First-principles data

At the PBE+D3(BJ) level, WMoSe₄ (P6̄m2) (biaxial ε∥ = +0.75%, (0001) plane) shows an average volume per atom of 20.0 A^3/atom.

According to LDA, ScGaAlN₃ (P3m1) has a harmonic mean of the directional hole effective masses of 0.671 mₑ.

At the MEAM (force field) level, Fe₂CoNi (P4/mmm) (biaxial ε∥ = -0.75%, (001) plane) shows a total energy per atom referenced to zero strain of 0.402 meV/atom and an average in-plane normal stress (+ tensile, − compressive) of -0.722 GPa.

According to PBEsol, CoCu (P-6m2) has a DOS within ~0.2 eV of EF of 1.036 states/eV per atom, an average Fermi velocity of 3.173 10⁵ m/s, a spin polarization near the Fermi level of -67.01 % and a maximum local spin moment of 1.694 μB.